DFT results

the gas-phase reaction CH3NH2 → CH3 + NH2 by a collision-limit estimate on ωB97M-V//PBE0-D3(BJ) with Lindemann falloff (remark: not checked against measurements) -> log10 of an upper bound on the rate constant in s⁻¹ (300 °C, in 100 Pa of N2) -16.6
the gas-phase reaction NbH3Cp2 → NbH2Cp2 + H by a collision-limit estimate on PBE0-D3(BJ) with Lindemann falloff (remark: not checked against measurements) -> log10 of an upper bound on the rate constant in s⁻¹ (300 °C, in 100 Pa of N2) -5.4
gas-phase reaction MoO2Cl → MoO2 + Cl by a collision-limit estimate on ωB97M-V//PBE0-D3(BJ) with Lindemann falloff (remark: not checked against measurements) -> log10 of an upper bound on the rate constant in s⁻¹ (300 °C, in 100 Pa of N2) -26.8
gas-phase reaction MoBr4 → MoBr3 + Br by a collision-limit estimate on CCSD(T)//PBE0-D3(BJ) with Lindemann falloff (remark: not checked against measurements) -> log10 of an upper bound on the rate constant in s⁻¹ (300 °C, in 100 Pa of N2) -9.0
gas-phase reaction Al(CH3CH(CH2)CH3)2F → Al(CH3CH(CH2)CH3)F + CH3CH(CH2)CH3 by a collision-limit estimate on ωB97M(2)//PBE0-D3(BJ) with Lindemann falloff (remark: not checked against measurements) -> log10 of an upper bound on the rate constant in s⁻¹ (300 °C, in 100 Pa of N2) -10.1
the gas-phase reaction Sc(N(CH3)2)3 → Sc(N(CH3)2)2(CH3N) + CH3 by a collision-limit estimate on ωB97M(2)//PBE0-D3(BJ) with Lindemann falloff (remark: not checked against measurements) -> log10 of an upper bound on the rate constant in s⁻¹ (300 °C, in 100 Pa of N2) -11.4
gas-phase reaction WOF → WO + F by a collision-limit estimate on r2SCAN-D4//PBE0-D3(BJ) with Lindemann falloff (remark: not checked against measurements; spin-orbit coupling is treated only roughly; a ground state's spin is unsure) -> log10 of an upper bound on the rate constant in s⁻¹ (300 °C, in 100 Pa of N2) -45.8
gas-phase reaction Ru(cod)(CO)3 → Ru(cod)(CO)2 + CO, cod: 1,5-cyclooctadiene by a collision-limit estimate on CCSD(T)//PBE0-D3(BJ) with Lindemann falloff (remark: not checked against measurements) -> log10 of an upper bound on the rate constant in s⁻¹ (300 °C, in 100 Pa of N2) 5.8
gas-phase reaction Ta(N(CH3)2)5 → Ta(N(CH3)2)4 + N(CH3)2 by a collision-limit estimate on ωB97M-V//PBE0-D3(BJ) with Lindemann falloff (remark: not checked against measurements) -> log10 of an upper bound on the rate constant in s⁻¹ (300 °C, in 100 Pa of N2) -4.0
gas-phase reaction Ir(acac)3 → Ir(acac)2(CH3) + CH3C(O)CHCO, acac: acetylacetonate by transition-state theory on PBE0-D3(BJ) with Lindemann falloff (remark: the same calculation in ωB97M-V missed its lab check on main-group rates; a bond opens before this saddle, over an unknown barrier) -> log10 of an upper bound on the rate constant in s⁻¹ (300 °C, in 100 Pa of N2) -18.8
the gas-phase reaction Al(EtCp) → AlH + cyclo[C(CHCH3)CHCHCHCH] by transition-state theory on ωB97M(2)//PBE0-D3(BJ) with Lindemann falloff (remark: the same calculation in ωB97M-V missed its lab check on main-group rates; the saddle lies below the separated products) -> log10 of an upper bound on the rate constant in s⁻¹ (300 °C, in 100 Pa of N2) -8.7
gas-phase reaction Hdmpd → CH3C(CH3)CHCCH2 + CH3, Hdmpd: 2,4-dimethyl-1,3-pentadiene, dmpd: 2,4-dimethylpentadienyl by a collision-limit estimate on r2SCAN-D4//PBE0-D3(BJ) with Lindemann falloff (remark: not checked against measurements) -> log10 of an upper bound on the rate constant in s⁻¹ (300 °C, in 100 Pa of N2) -9.7
gas-phase reaction Rh(acac)(cod) → Rh(cod) + acac, acac: acetylacetonate, cod: 1,5-cyclooctadiene by a collision-limit estimate on ωB97M-V//PBE0-D3(BJ) with Lindemann falloff (remark: not checked against measurements) -> log10 of an upper bound on the rate constant in s⁻¹ (300 °C, in 100 Pa of N2) -16.3
gas-phase reaction Al(N(CH3)2)2(iPr-amd) → Al(CH3CH(CH3)NC(CH3)NCHCH3)(N(CH3)2)2 + CH3, iPr-amd: N,N'-diisopropylacetamidinate by a collision-limit estimate on r2SCAN-D4//PBE0-D3(BJ) with Lindemann falloff (remark: not checked against measurements) -> log10 of an upper bound on the rate constant in s⁻¹ (300 °C, in 100 Pa of N2) -6.1
the gas-phase reaction Rh(EtCp)(chd) → Rh(cyclo[CH2CHCHCHCHCH])(EtCp) + H, chd: 1,3-cyclohexadiene by a collision-limit estimate on ωB97M-V//PBE0-D3(BJ) with Lindemann falloff (remark: not checked against measurements) -> log10 of an upper bound on the rate constant in s⁻¹ (300 °C, in 100 Pa of N2) -13.6
gas-phase reaction Al(EtCp)Cl2 → Al(EtCp)Cl + Cl by a collision-limit estimate on CCSD(T)//PBE0-D3(BJ) with Lindemann falloff (remark: not checked against measurements) -> log10 of an upper bound on the rate constant in s⁻¹ (300 °C, in 100 Pa of N2) -25.7